Computed values

crystal; symmetry; functional; remark; E_mix (ref. CaBiSe2F and CaSbSe2F, both P4/nmm) [meV/atom]
Bi3 Ca4 F4 Sb1 Se8; I4mm, #107; optB88-vdW; doubtful: it includes the strain energy of another functional's geometry; 0.634